{"compound": "Sr₄Th₈Sn₃Bi₄Sb₅", "space_group": "No. 186", "method": "r²SCAN+rVV10", "magnetic moment per atom [Bohr magnetons per atom]": 0.0}
{"compound": "Fe2CoPt", "space_group": "Fm-3m", "method": "DFT-r2SCAN", "magnetic moment per atom [Bohr magnetons per atom]": 2.2}
{"compound": "Rb₂PdPtS₃", "space_group": "No. 69", "method": "r²SCAN+rVV10", "magnetic moment per atom [Bohr magnetons per atom]": 0.0}
{"compound": "KSr₃SbO₆", "space_group": "No. 167", "method": "DFT-r2SCAN", "magnetic moment per atom [Bohr magnetons per atom]": 0.0}
{"compound": "WBSe₃", "space_group": "No. 160", "method": "HSEsol", "magnetic moment per atom [Bohr magnetons per atom]": 0.0}
{"compound": "Ba24UMo7O48", "space_group": "P-1", "method": "r²SCANh", "magnetic moment per atom [Bohr magnetons per atom]": 0.0}
{"compound": "Hf₆N", "space_group": "No. 51", "method": "DFT-r2SCAN", "magnetic moment per atom [Bohr magnetons per atom]": 0.0}
{"compound": "SrPbBi₂", "space_group": "No. 123", "method": "r²SCAN+rVV10", "magnetic moment per atom [Bohr magnetons per atom]": 0.0}
{"compound": "W6GaSi", "space_group": "Pmma", "method": "DFT-r2SCAN", "magnetic moment per atom [Bohr magnetons per atom]": 0.0}
{"compound": "MnP₂O₇", "space_group": "No. 63", "method": "r²SCAN+U", "magnetic moment per atom [Bohr magnetons per atom]": 0.0}
{"compound": "Ba₅Sn₂O₉", "space_group": "No. 139", "method": "DFT-r2SCAN", "magnetic moment per atom [Bohr magnetons per atom]": 0.0}
{"compound": "Ti₃CuAu₂", "space_group": "No. 129", "method": "DFT-r2SCAN", "magnetic moment per atom [Bohr magnetons per atom]": 0.0}
{"compound": "CsLiO", "space_group": "No. 14", "method": "r²SCAN+rVV10", "magnetic moment per atom [Bohr magnetons per atom]": 0.0}
{"compound": "K₃TlNbO₃F₃", "space_group": "No. 39", "method": "r²SCAN+rVV10", "magnetic moment per atom [Bohr magnetons per atom]": 0.0}
{"compound": "ScTiN₂", "space_group": "No. 129", "method": "DFT-r2SCAN", "magnetic moment per atom [Bohr magnetons per atom]": 0.0}
{"compound": "CaMgSnSiP₄", "space_group": "No. 7", "method": "DFT-r2SCAN", "magnetic moment per atom [Bohr magnetons per atom]": 0.0}
{"compound": "TiW₄C₅", "space_group": "No. 38", "method": "DFT-r2SCAN", "remark": "the magnetic order is undecided", "magnetic moment per atom [Bohr magnetons per atom]": 0.1}
{"compound": "ThOF₂", "space_group": "No. 165", "method": "r²SCAN+rVV10", "magnetic moment per atom [Bohr magnetons per atom]": 0.0}
{"compound": "ThNbGe", "space_group": "P4/nmm", "method": "DFT-r2SCAN", "magnetic moment per atom [Bohr magnetons per atom]": 0.0}
{"compound": "Sc₅Th₂Zr₃C₃N₇", "space_group": "No. 8", "method": "DFT-r2SCAN", "magnetic moment per atom [Bohr magnetons per atom]": 0.0}
{"compound": "MnFe₃CoAs₄", "space_group": "No. 8", "method": "DFT-r2SCAN", "remark": "the magnetic order is undecided", "magnetic moment per atom [Bohr magnetons per atom]": 0.0}
{"compound": "Nb₁₈O₁₉", "space_group": "No. 123", "method": "r²SCANh", "magnetic moment per atom [Bohr magnetons per atom]": 0.0}
{"compound": "olivine-type Ca₂SiSe₄", "method": "DFT-r2SCAN", "magnetic moment per atom [Bohr magnetons per atom]": 0.0}
{"compound": "Ca4Bi6O13", "space_group": "Amm2", "method": "DFT-r2SCAN", "magnetic moment per atom [Bohr magnetons per atom]": 0.0}
{"compound": "KNa₅Ba₃O₆", "space_group": "No. 11", "method": "PBE0", "magnetic moment per atom [Bohr magnetons per atom]": 0.0}
{"compound": "D022 TaPt3", "space_group": "I4/mmm", "method": "DFT-r2SCAN", "magnetic moment per atom [Bohr magnetons per atom]": 0.0}
{"compound": "ScCoC", "space_group": "No. 131", "method": "DFT-r2SCAN", "magnetic moment per atom [Bohr magnetons per atom]": 0.0}
{"compound": "CsTh₆Al₇Ge₂Si₉", "space_group": "No. 38", "method": "DFT-r2SCAN", "magnetic moment per atom [Bohr magnetons per atom]": 0.0}
{"compound": "Al₂₃VTe₁₄S₂₂", "space_group": "No. 1", "method": "r²SCAN+rVV10", "remark": "the magnetic order is undecided", "magnetic moment per atom [Bohr magnetons per atom]": 0.0}
{"compound": "Ba₃₂Y₁₅AgO₄₈F₁₆", "space_group": "No. 8", "method": "DFT-r2SCAN", "magnetic moment per atom [Bohr magnetons per atom]": 0.0}
{"compound": "Co₃Ge₂S₂", "space_group": "No. 166", "method": "DFT-r2SCAN", "magnetic moment per atom [Bohr magnetons per atom]": 0.1}
{"compound": "PtCu₂Au₅", "space_group": "No. 123", "method": "DFT-r2SCAN", "magnetic moment per atom [Bohr magnetons per atom]": 0.0}